{"formula": "Sc₄Cu₂ZnAl", "sg": "R3̄m, rhombohedral", "case": "(112̄0) face, t_film = 11.6 Å", "xc": "r2SCAN", "mean density of states in a window of roughly ±0.2 eV centred on E_F [states/eV per atom]": 0.802}
{"formula": "Mg₄AgGa₅", "sg": "P4/mmm, tetragonal", "case": "(101) face, t_film = 6.0 Å", "xc": "PBEsol", "remark": "doubtful", "mean density of states in a window of roughly ±0.2 eV centred on E_F [states/eV per atom]": 0.374}